Simulation summary

crystal, symmetry, case, functional, remark, result
titanium trialuminide, I4/mmm, "H_i center, energetically most favorable site, gaseous H2 as the H reservoir", RPBE on rescaled r²SCAN geometries, not checked against measurements, solution energy (without zero-point energy) 0.29 eV; solution energy (with zero-point energy from r2SCAN) 0.33 eV
amorphous In2O3, -, "O atom (bonded to 4 In; 3.57 Å from the defect) at interstitial H (charge -1; as H on metal; nearest metals In at 1.8 Å, In at 2.0 Å, In at 2.5 Å, In at 3.3 Å and In at 3.7 Å)", r²SCAN, "not checked against measurements; a learned potential made the glass; usually not the lowest form at this charge; without the cell's charged background, about 0.2 eV higher per unit of positive charge; with the core hole its sign may differ", initial-state O 1s binding-energy shift (relative to its element's mean in the defect-free film) -0.17 eV; initial-state O 1s binding-energy shift (relative to the same atom without the defect) -0.04 eV
the reaction CH2C* + O* → CHC* + OH* on W(110), -, -, harmonic transition-state theory on RPBE//rev-vdW-DF2, "a lower path, on which other bonds change too, may exist", "log10 of the forward rate constant in s⁻¹ (200 °C, per site at unit coverages) -2.5; log10 of the forward rate constant in s⁻¹ (300 °C, per site at unit coverages) 0.2; log10 of the forward rate constant in s⁻¹ (400 °C, per site at unit coverages) 2.1; log10 of the backward rate constant in s⁻¹ (300 °C, per site at unit coverages) 2.2"
"NH2/NH3-terminated AlN(0001), with NH2 on 3/4 and NH3 on 1/4 of the topmost Al atoms", -, "reaction N-H* + Mo(NtBu)2(NMe2)2 → N-Mo(NtBu)(NHtBu)(NMe2)2* (Mo(NtBu)2(NMe2)2 = bis(tert-butylimido)bis(dimethylamido)molybdenum), supercell area of 1.00 nm²", optB88-vdW//r²SCAN+rVV10, r2SCAN+rVV10 missed its lab check on barriers; a lower path may exist; crowded by its periodic images; the polar slab has an unscreened field; the saddle may be that of another motion, activation barrier (from the adsorbed state) 2.00 eV; transition-state energy (relative to the separated reactants) 0.71 eV
subsurface C migration toward the (100) surface of Rh, -, "1.7 C/nm², subsurface (≤ 2.15 Å deep) → surface, most stable site of each", r²SCAN+rVV10 + harmonic transition-state theory on rescaled rev-vdW-DF2 geometries and vibrations, -, log10 of the rate constant in s⁻¹ (200 °C) 8.0; log10 of the rate constant in s⁻¹ (300 °C) 8.9; log10 of the rate constant in s⁻¹ (400 °C) 9.5
pristine α-Al2O3(0001), -, "ordered monolayer of the thiol C11H22S (R-SH → RS* + H*, R = undec-10-enyl, H* on a surface anion), surface density 2.56 molecules per nm², 1 in each cell", rev-vdW-DF2, this kind of calculation missed its lab check, "monolayer thickness (from the uncoated surface's top atom to the molecules', not counting H) 8.6 Å"
"initially bare monoclinic HfO2(-111), after replacing 5.3 O per nm² by 2 Br each", -, "reaction O(surface) + Br2(g) → 2 Br(surface) + 1/2 O2(g), 1.31 nm² cell", RPBE//r²SCAN+rVV10, "not checked against measurements; a rebuilt layer, which a real surface needn't reach", mean reaction energy (from zero up to this coverage) 1.21 eV
elementary step CH2CNCH* + O* → CH2CNC* + OH* on Ir(111), -, -, RPBE//rev-vdW-DF2, not checked against measurements, reaction energy (each species adsorbed separately) 0.49 eV
OH-covered amorphous SiO2 (4.1 nm⁻²), -, "etch step (*O)2SiF(OH) + HF(g) → (*O)SiF2(OH) + *OH (HF breaking the Si-O back bond), initial bond lengths at one Si site: Si–F 1.59 Å, Si–O 1.59, 1.61, 1.63 Å, cell area 1.45 nm²", transition-state theory on rev-vdW-DF2//r²SCAN+rVV10, "r2SCAN+rVV10 missed its lab check on barriers; a higher saddle may lie on the way; one patch of a glass that a learned potential made; one site of one small amorphous model; the reference surface relaxed to a lower form; the surface is metastable, as it has a lower form", "log10 of the rate of crossing the barrier in s⁻¹ (from the gas at 1 Torr, per free site, 250 °C) -1.6; log10 of the rate of crossing the barrier in s⁻¹ (from the gas at 1 Torr, per free site, 600 °C) 0.1; log10 of the rate constant of crossing the barrier in s⁻¹ (from the adsorbed state, 25 °C) -5.5; log10 of the rate constant of crossing the barrier in s⁻¹ (from the adsorbed state, 250 °C) 2.1; log10 of the rate constant of crossing the barrier in s⁻¹ (from the adsorbed state, 600 °C) 6.1"
the gas-phase dissociation Ti(CF3)(OMe)3 → Ti(OMe)3 + CF3, -, -, PBE0-D3(BJ)//ωB97X-D3(BJ), not checked against measurements, bond dissociation energy at 0 K 2.47 eV
clean Ru(0001), -, "C atom (bonded to 2 H, C and S) of intact adsorbed BuSH, θ = 0.99 nm⁻²", r²SCAN on r²SCAN+rVV10 geometries, "at best metastable, as a reacted form is lower", "Bader charge of C (ground state) -0.10 e; Bader charge of C (with the core hole, counting its charge) -1.08 e; adsorbate's gain of Bader electrons with the core hole (which overstates the charge transfer) 0.68"
amorphous ternary oxide containing indium and gallium in a mole ratio of 3 to 1, -, "In atom (bonded to 6 O at 2.13 to 2.22 Å), quenched structure 4, no defects", LAK on r²SCAN geometries, "such values missed their lab check, which had only other elements; a learned potential made the glass", quadrupole coupling C_Q of ¹¹⁵In 72 MHz